Compound; Symmetry; System; Functional; Remark; Result
GeZr2SiO8; No. 44; -; rigid-ion Morse (force field); -; volume 11 Å³/atom
Ga2AlInAsSb3; No. 8; -; DFT-LDA; -; volume 28 Å³/atom
Hg6SSe2Te3; No. 156; -; Stillinger-Weber (force field); without LO-TO splitting; top optical phonon 321 cm-1
BiMnS3; No. 12; (010) plane strained biaxially by +0.75%; DFT-LDA; -; mean electron mass 0.52 m_e